compound	symmetry	theory	result
orthorhombic MnC6S	Amm2	r2SCAN+rVV10	net magnetization μ₀M with unconstrained spin directions 0.00 T; m_net per magnetic atom (spins free to rotate) 0.00 Bohr magnetons
tetragonal Sr-Nb compound SrNb2	I4/mmm	DFT (r2SCAN)	crystal density 5.06 g/cc; E_hull (compound itself excluded from the hull) 331 meV/atom; cohesive energy Ec 4.56 eV atom⁻¹